Computed values

HSE06 gives Sr3Ti2ZrO9 in P-3m1 a calculated Eg (direct) of 3.990 eV.
HSE06 gives HfSiGe2O8 in P2/m a calculated Eg (direct) of 3.687 eV.